DFT results

Compound & System & Functional & Remark & Defect level (+1/0) above E$_{V}$ of a-Si$_{3}$N$_{4}$ [eV] \\
\hline
Si interstitial near the SiO$_{2}$/Si$_{3}$N$_{4}$ interface & 2.4 Å from interface 1 inside amorphous Si$_{3}$N$_{4}$, coordinated by 2 N + 1 O + 1 Si in the +2 charge state and by 2 N + 1 Si in the -2 state & TASK & one site in one model; includes a wider rearrangement of the stack; the defect moves or rebonds away from this site; the same calculation in HSE06 missed its lab check & 1.28 \\